r2SCAN+rVV10 run on CrSb2S4Br in C2/m finished: CBM effective mass = 1.43 m₀